compound & symmetry & system & theory & remark & result \\
\hline
Au$_3$TaSe$_4$ & P$\bar{4}$3m & - & r²SCAN & - & volume 28 Å³/atom \\
NiAg$_2$Cu$_4$ & R3m & (11$\bar{2}$0) surface plane, 4.0-Å-thick slab & WC & - & largest spin moment on one atom 0.676 μB \\
WPt$_3$ & Pmmn & - & r²SCAN & - & volume 15 Å³/atom \\
Li$_5$AlS$_4$ & P2$_1$/m & neutral point defect V$_{S}$ (site 2 of 3), 40-atom supercell, elemental reference states & SevenNet-l3i5 (machine-learned potential) & - & formation energy 4.1 eV \\
Sc$_2$In$_3$ & P4/m & - & SevenNet-0 (machine-learned potential) & without LO-TO splitting & highest zone-center phonon frequency 165 cm-1 \\
TiTaNbMo$_6$ & Fmm2 & (110) surface plane, 8.6-Å-thick slab & HSE12s & - & density of states within about 0.2 eV of the Fermi level 0.618 states/eV per atom \\
Cs$_2$CuAuCl$_2$Br$_4$ & I4/mmm & (100) surface plane, 14.9-Å-thick slab & HSE & - & calculated band gap 1.6 eV \\
Rh$_3$Co$_4$ & R3m & - & GGA-PBEsol & - & lattice constant a 2.590 Å; lattice constant c 43.34 Å; density 10.77 g/cm³; mean distance to the nearest neighbour 2.506 Å; shortest distance between two atoms 2.436 Å \\
BaCa$_2$Mg & P4/mmm & (110) surface plane, 5.5-Å-thick slab & HSE & - & density of states within about 0.2 eV of the Fermi level 1.129 states/eV per atom \\
Ni$_7$RhPd$_2$ & C2 & - & MACE-MPA-0 (machine-learned potential) & - & volume 12 Å³/atom \\
ordered AlP$_{0.5}$Sb$_{0.5}$ & I$\bar{4}$2d & (110) surface plane, 4.1-Å-thick slab & GGA-PBEsol & - & calculated band gap 1.8 eV \\
Ir$_2$Ni$_4$GaSi & P$\bar{4}$m2 & point defect Ge$_{Si}$, substituted fraction x = 1/4 & PBEsol+DMFT & - & largest lasting moment of a d shell in the paramagnet 0.270 μB; largest instantaneous moment of a d shell 1.045 μB \\
YSI & - & Se substituting for S in a sheet, 1 in 12 & r²SCAN & - & ionization energy 6.9 eV \\
Y$_5$Pd$_2$Ag & Fmmm & neutral point defect V$_{Ag}$, 32-site supercell & HISS & - & density of states within about 0.4 eV of the Fermi level 0.793 states/eV per atom \\
TiVRhGa & F$\bar{4}$3m & (110) surface plane, 4.3-Å-thick slab & HSE & - & calculated band gap 0.0 eV \\
ordered AlP$_{0.2}$As$_{0.2}$Sb$_{0.6}$ & Imm2 & - & r²SCAN & - & volume 26 Å³/atom \\